Calculated properties

InAg₅Sb (P4/mmm, tetragonal) / DFT (PBEsol) / lowest optical phonon at the zone centre (negative if imaginary): 67.87 cm⁻¹
hexagonal Mn3Ge (P63/mmc), -0.75% uniaxial strain along [0001] / hybrid DFT (HSE06) / lowest optical phonon at the zone centre (negative if imaginary): 91.92 cm⁻¹